Simulation summary

crystal, symmetry, system, functional, remark, average distance between the defect C atom and 3 neighboring Ge atoms [Å]
diamond-cubic Ge, Fd-3m, "Bi on Ge's site next to C on Ge's site, at the measured lattice, charge -1, C3v symmetry", RPBE, the structure may be metastable in r2SCAN; may depend on the cell's size and k-points, 2.033